Computed values

compound  space group  case  theory  remark  result
gaseous 4-CF3C6H4NH2  -  name: 4-(trifluoromethyl)aniline  ωB97M-V//ωB97X-D3(BJ)  -  vertical IP 8.36 eV; IE_ad 8.04 eV
ZrO₂/SiO₂/(001) Si heterostructure  -  O atom (bonded to 2 Si at 1.66 to 1.69 Å and 1 Zr at 2.49 Å; 0.6 Å into the amorphous SiO2 from the SiO2/ZrO2 interface nearest the channel's lower face) in a stack  HSE06 ΔSCF  atoms' shifts narrowly missed their lab check; one small model of the interface  ΔEB(O 1s) relative to the average inside the amorphous SiO₂ on the upper channel face 0.53 eV
added Ru atom in organosilicate glass (SiCOH), methyl-to-silicon ratio 2:3  -  Fermi level at mid-gap  PBEsol on r²SCAN geometries  not checked against measurements; the glass is a bond-switching model  energetically favored charge state 0.00 e
bare Ru(0001) surface  -  tricarbonyl(trimethylenemethane)ruthenium adsorbed on a full inhibitor layer of 3-hexyne (bound by hexyne → C6H9* + ½ H2; 3.2 per nm²), 1.57 nm² cell  rev-vdW-DF2//r²SCAN+rVV10  not checked against measurements  E_ads of the molecule (negative = bound) -0.34 eV
chlorinated monoclinic HfO2(-111), with 2.3 terminal Cl and 6.9 bridging Cl per nm²  -  surface Hf atom (bonded to 5 O and 2 Cl; 2.3 Å below the surface's top heavy atom; one of 3 alike)  HSE06 ΔSCF on r²SCAN+rVV10 geometries  its lab check passed, but had no case like this; its calibration, in a metal, may not carry over; less sure for a transition metal in a compound  Hf 4f7/2 BE (vs. E_vac, one-point calibration to experiment) 22.76 eV
amorphous SiO2 with 4.1 Si-CH3 per nm²  -  (dimethylamino)trimethylsilane adsorbed, 1.45 nm² cell  transition-state theory on ωB97M-V//r²SCAN+rVV10  not checked against measurements; one patch of a glass that a learned potential made; the slab may have a lower form  kB T² d ln k_des/dT for molecular desorption at 250 °C 0.57 eV; lg(k_des/s⁻¹), molecular desorption, T = 150 °C 10.3; lg(k_des/s⁻¹), molecular desorption, T = 250 °C 11.7; lg(k_des/s⁻¹), molecular desorption, T = 350 °C 12.5; lg(k_des/s⁻¹), molecular desorption, T = 450 °C 13.1
(0001)-oriented wurtzite AlN between shorted (110)-oriented tungsten electrodes  -  10 cation planes thick, bcc W strained to fit the film, abrupt single-domain model  RPBE on r²SCAN+rVV10 geometries  the same calculation in r2SCAN+rVV10 missed its lab check; includes any change in the interface's bonding  change in electron Schottky barrier height on polarization reversal (P away from minus toward the electrode) -0.86 eV
amorphous 3:1:1 indium-gallium-zinc oxide  -  O atom (bonded to 3 In and 1 Zn at 2.09 to 2.23 Å), defect-free, quenched sample 4  r2SCAN  such values missed their lab check; a learned potential made the glass  NQCC C_Q for ¹⁷O 3.82 MHz; EFG asymmetry parameter η 0.21
C  Fd-3m  Ba on C's site  HSE06  not converged with the cell's size  luminescence band width at room temperature for capture of an electron by the defect with charge +1 0.38 eV
MoSi₂ (molybdenum disilicide)  No. 139  interstitial sodium (Naᵢ) diffusion  PBEsol on r²SCAN geometries  not checked against measurements  in-plane migration barrier, (001) plane 2.14 eV; barrier to long-range 3D migration 3.12 eV
OSG network (SiCOH) of composition Si₂₇C₁₈O₄₅H₅₄ with 1.5 silicon atoms per CH3 group  -  reaction Si-O + H2S → Si-SH + H-O of one molecule with one Si-O bond, at one 1.63 Å bond picked as typical, with the attacked Si bonded to 3 O and 1 C, and the leaving O to 2 Si at an angle of 148° to the bond  rev-vdW-DF2 on r²SCAN+rVV10 geometries  the same calculation in r2SCAN+rVV10 missed its lab check on reaction energies; the glass is a bond-switching model  energy of the product minus that of the free molecule plus the empty glass 0.76 eV
single Fe atom adsorbed on a free-standing 1H-MoS₂ monolayer containing one substitutional Nb at one Mo site  -  -  RPBE on r²SCAN+rVV10 geometries  not checked against measurements; the path crosses beside the opening  ΔE‡ for passage through the sheet, relative to the landing site 2.73 eV